When CH2OH* on CH2CHCH2-precovered Ir(211), 1.8 CH2CHCH2 nm⁻² (A = 1.09 nm²) is calculated with rev-vdW-DF2, the d(C_ads–Ir_surf), shortest is 2.07 Å, the d(O_ads–Ir_surf), shortest is 2.25 Å, the d(C–H) in the adsorbate is 1.10 Å, the d(C–O) in the adsorbate is 1.47 Å and the d(O–H) in the adsorbate is 0.99 Å.